Simulation summary

With PBEsol, we obtain for a (001)-oriented surface of NaCl-type scandium bismuthide (film 9.0 angstroms in thickness) a γ_surf of 0.59 J/m2.

Calculations on a (11-20)-oriented surface of Ag3 Au1 in R-3m, #166 (film 5.7 angstroms in thickness) with PBEsol yield a γ_surf of 1.19 J/m2.

With PET-OMAD-S (machine-learned potential), we obtain for a (010)-oriented surface of Na2 S3 Zn2 in P2_1/c, #14 (film 7.1 angstroms in thickness) a γ_surf of 0.36 J/m2.

With rev-vdW-DF2, we obtain for a (10-10)-oriented surface of In1 S3 Sc1 in P6_3/mmc, #194 (film 10.8 angstroms in thickness) (remark: doubtful: it includes the strain energy of another functional's geometry) a γ_surf of 0.61 J/m2.